Simulation summary

When Na on the Ga site ($\mathrm{Na_{Ga}}$) in ordered Ga$_{0.875}$Al$_{0.125}$As (F$\bar{4}$3m, No. 216) (an ordered alloy, on the 24g site with 4 As neighbours at a mean 2.46 Å) is calculated with DD-RSH-CAM (remark: a lower state may be missing; spin-orbit coupling matters here, and is left out; may be too deep; a less sure level), the charge-state transition level (-/2-) referenced to the VBM is 0.78 eV and the charge-state transition level (-/2-) under the CBM is 0.92 eV.
We ran G0W0 from r2SCAN + r2SCAN relaxation energies on Re on the Zr site ($\mathrm{Re_{Zr}}$) in ordered Hf$_{0.5}$Zr$_{0.5}$O$_2$ (Cmmm, No. 65) (remark: spin-orbit coupling matters here, and is left out; less sure for a partly filled d or f shell; a charge may not be stable; the carriers may be the host's own; the host's gap may be too narrow; not converged with the cell's size; not checked against measurements) and found that its charge-state transition level (2-/3-) referenced to the VBM is 5.49 eV.
When an interstitial Ar atom ($\mathrm{Ar_{i}}$) in zinc blende BN is calculated with r2SCAN with HSE06 band edges (remark: the carriers may be the host's own; a lower state may be missing; the host's gap may be too narrow; not converged with the cell's size), the charge-state transition level (+/0) referenced to the VBM is 3.28 eV, the donor ionization energy (+/0) is 2.51 eV, the charge-state transition level (0/2-) referenced to the VBM is 5.02 eV and the charge-state transition level (0/2-) under the CBM is 0.77 eV.
We ran HSE06 on an interstitial Ag atom ($\mathrm{Ag_{i}}$) in ZrSiO$_4$ (I4$_1$/amd, No. 141) (remark: a lower state may be missing; the carriers may be the host's own; less sure for a partly filled d or f shell; a charge may not be stable; the host's gap may be too narrow; this method missed its lab check) and found that its charge-state transition level (3+/2+) referenced to the VBM is 0.23 eV and its charge-state transition level (3+/2+) under the CBM is 6.23 eV.